{"formula": "BaMgAg", "sg": "P4/nmm", "case": "neutral vacant Ag site, periodic cell with 24 atoms", "xc": "HSE12s", "density of states within about 0.4 eV of the Fermi level [states/eV per atom]": 0.689}
{"formula": "In3GaS4Te2", "sg": "Cm", "case": "As substituting for S (site 4 of 4), 1 in 12", "xc": "r²SCAN", "density of states within about 0.4 eV of the Fermi level [states/eV per atom]": 0.147}
{"formula": "Rh2InP", "sg": "Pmmn", "xc": "GGA-PBEsol", "density of states within about 0.4 eV of the Fermi level [states/eV per atom]": 0.321}
{"formula": "BaPdZn2", "sg": "R3m", "xc": "MVS", "density of states within about 0.4 eV of the Fermi level [states/eV per atom]": 0.541}
{"formula": "fcc Fe", "sg": "Fm-3m", "case": "Cd substituting for Fe, 1 in 27", "xc": "r²SCAN+rVV10", "density of states within about 0.4 eV of the Fermi level [states/eV per atom]": 0.842, "spin polarisation near the Fermi level [%]": -68.61, "net spin moment of the cell [μB]": 73.42, "largest spin moment on one atom [μB]": 2.948}
{"formula": "Zr3InB", "sg": "Pm-3m", "xc": "LDA+SOC", "density of states within about 0.4 eV of the Fermi level [states/eV per atom]": 0.607}
{"formula": "AuAg2Sn", "sg": "I-4m2", "xc": "r²SCAN", "density of states within about 0.4 eV of the Fermi level [states/eV per atom]": 0.242}
{"formula": "Sc3Ir2In3", "sg": "P-62m", "xc": "SCAN", "density of states within about 0.4 eV of the Fermi level [states/eV per atom]": 0.581}
{"formula": "Pd3In7", "sg": "Im-3m", "case": "Pt-for-Pd substitution, 1 in every 12 substituted", "xc": "BEEF-vdW", "density of states within about 0.4 eV of the Fermi level [states/eV per atom]": 0.234}
{"formula": "In5Al", "sg": "Cmmm", "case": "neutral In vacancy (site 1 of 3), 36-atom cell", "xc": "GGA-PBEsol", "density of states within about 0.4 eV of the Fermi level [states/eV per atom]": 0.469}
{"formula": "RuRh6Pd", "sg": "P4/mmm", "xc": "LDA (VWN)", "density of states within about 0.4 eV of the Fermi level [states/eV per atom]": 1.252}
{"formula": "Ra2CuPoO6", "sg": "Fm-3m", "case": "neutral vacant O site, periodic cell with 40 atoms", "xc": "mBEEF", "density of states within about 0.4 eV of the Fermi level [states/eV per atom]": 0.197}